{"formula": "Pt2NbMg", "sg": "P4/mmm, tetragonal", "xc": "r2SCAN", "N(E) within ~0.4 eV of EF [states/eV per atom]": 0.393}
{"formula": "SnCoMg2", "sg": "P6_3/mmc, hexagonal", "case": "Sb_Sn, 1 in 8", "xc": "mTASK", "N(E) within ~0.4 eV of EF [states/eV per atom]": 0.504}
{"formula": "L12 TiPt3", "sg": "Pm-3m", "case": "Au substituting for Ti, 1 in 8", "xc": "MN15-L", "remark": "doubtful", "N(E) within ~0.4 eV of EF [states/eV per atom]": 0.395}
{"formula": "ordered W0.8Mo0.2C", "sg": "P-6m2, hexagonal", "xc": "HSEsol", "N(E) within ~0.4 eV of EF [states/eV per atom]": 0.117}
{"formula": "WAs2", "sg": "C2/m", "case": "Zn substituting for W, 1 in 12", "xc": "LDA", "N(E) within ~0.4 eV of EF [states/eV per atom]": 0.406}
{"formula": "Pt3TaCa2Ge4", "sg": "C222, orthorhombic", "case": "Al_Ge (site 3 of 3), 1 in 12", "xc": "HSE06", "N(E) within ~0.4 eV of EF [states/eV per atom]": 0.340}
{"formula": "Mo3Nb2S7Se3", "sg": "Cm, monoclinic", "xc": "r2SCAN", "N(E) within ~0.4 eV of EF [states/eV per atom]": 0.240}
{"formula": "InAu4Pd", "sg": "C2/m, monoclinic", "xc": "r2SCAN", "N(E) within ~0.4 eV of EF [states/eV per atom]": 0.302}
{"formula": "MoTa2Si2C5", "sg": "P3m1, trigonal", "case": "neutral C_Mo, 40-atom cell", "xc": "r²SCAN+SOC", "N(E) within ~0.4 eV of EF [states/eV per atom]": 0.345}
{"formula": "WNb5C3", "sg": "P3m1, trigonal", "case": "Mo_W, 1 in 4", "xc": "HSE06", "N(E) within ~0.4 eV of EF [states/eV per atom]": 0.293}
{"formula": "RhTa2C", "sg": "R-3m, rhombohedral", "case": "neutral V_Rh, 28-atom cell", "xc": "HSE06", "N(E) within ~0.4 eV of EF [states/eV per atom]": 0.410}
{"formula": "Nb3WCr8", "sg": "P3m1", "case": "Zr substituting for Nb (next to 12 Cr, 3 Nb and 1 W), 1 in 9", "xc": "PBEsol", "N(E) within ~0.4 eV of EF [states/eV per atom]": 1.169}